First-principles data

When In2AlCo4Ge (Pmmm) (under biaxial strain of +1.5% in the (001) plane) is calculated with GAM, the net magnetic moment μ is 0.32 μB per atom.
We ran hybrid DFT (HSE06) on TaGa2AsO8 (Cmmm) (under biaxial strain of -1.2% in the (010) plane) and found that its theoretical band-gap energy is 3.18 eV.